anti-K2NiF4-type Ba₄Sb₂O was studied in DFT-r2SCAN, where its shear modulus equals 23 GPa and its elastic modulus (E) equals 57 GPa.
RbBr3 [Pnma] was studied in r²SCAN+rVV10, where its shear modulus equals 6 GPa and its elastic modulus (E) equals 15 GPa.
NaCo₂As₂ [No. 139] was studied in DFT-r2SCAN, where its shear modulus equals 24 GPa and its elastic modulus (E) equals 64 GPa.
Mn2FeRh4Sb [I4/mmm] was studied in DFT-r2SCAN, where its shear modulus equals 75 GPa and its elastic modulus (E) equals 198 GPa.
Ni₂In₂O₇ [No. 227] was studied in r²SCAN+U, where its shear modulus equals 122 GPa and its elastic modulus (E) equals 310 GPa.
Within DFT-r2SCAN, LaThRu2 [Pmmn] is found to have a shear modulus of 23 GPa and an elastic modulus (E) of 62 GPa.
Within DFT-PBEsol, KAu₅ [No. 191] is found to have a shear modulus of 36 GPa and an elastic modulus (E) of 96 GPa.
Within DFT-r2SCAN, Mn₂FeAlC [No. 123] is found to have a shear modulus of 83 GPa and an elastic modulus (E) of 206 GPa.
HoPaO₄ [No. 166] was studied in DFT-r2SCAN, where its shear modulus equals 98 GPa and its elastic modulus (E) equals 253 GPa.
Within DFT-r2SCAN, Rb₂CaCdF₆ [No. 26] is found to have a shear modulus of 26 GPa and an elastic modulus (E) of 68 GPa.
Within DFT-PBEsol, Pd₁₁Se₁₀ [No. 123] is found to have a shear modulus of 28 GPa and an elastic modulus (E) of 76 GPa.
K24Mo11O45 [P1] was studied in DFT-r2SCAN, where its shear modulus equals 10 GPa and its elastic modulus (E) equals 26 GPa.
Within DFT-r2SCAN, titanium(IV) oxide (TiO₂) [No. 8] is found to have a shear modulus of 39 GPa and an elastic modulus (E) of 97 GPa. In the lab, TiO2 (phase not stated) shows a shear modulus of 113.54 GPa (single crystal, 298 K). In the lab, TiO2 (tetragonal) shows a Young's modulus of 283 GPa.
Bi4Si3O12 [I-43d] was studied in DFT-r2SCAN, where its shear modulus equals 56 GPa and its elastic modulus (E) equals 130 GPa.
CsSc2Zr14Ga4Si10Sb2 [Cmmm] was studied in DFT-r2SCAN, where its shear modulus equals 62 GPa and its elastic modulus (E) equals 155 GPa.
Within DFT-r2SCAN, Cd₁₅Zn₁₆HfSiTe₃₁ [No. 8] is found to have a shear modulus of 17 GPa and an elastic modulus (E) of 46 GPa.